## Al_Si defect near the polar-face SiO<sub>2</sub>/4H-SiC interface, 1.3 Å into the amorphous SiO2 from interface 2, the C face, (000-1), of 4H-SiC against SiO2, at a site bonded to 1 C + 3 O
TASK results
remark: one site in one model; the same calculation in HSE06 missed its lab check
transition level above valence band of 4H-SiC (0/-1): 0.01 eV